r2SCAN+rVV10 gives rhombohedral Cd2YKS4 (R3m) a formation enthalpy of -1.5 eV per atom.
DFT-r2SCAN predicts that monoclinic Sc4CO3 (C2/m) has a formation enthalpy of -2.7 eV per atom.
DFT-r2SCAN predicts that trigonal Mo2Be2Mg3N6 (P-3m1) has a formation enthalpy of -1.1 eV per atom.
DFT-r2SCAN predicts that monoclinic Hf3ScC4 (P2/m) has a formation enthalpy of -0.9 eV per atom.